LDA on r²SCAN+rVV10 geometries predicts that a free-standing (111) film of 6 cation layers cut from polar orthorhombic (Pca21) ZrO2 (polar axis c, with 1 × (OH⁻ added on the positive face and H⁺ added on the negative face), doped with 2 Y for Zr and 1 O vacancy per 46 Å² cell, dopants in the middle layers) (remark: not checked against measurements) has a solution energy relative to bixbyite Y2O3 and monoclinic ZrO2 of 0.129 eV per Y.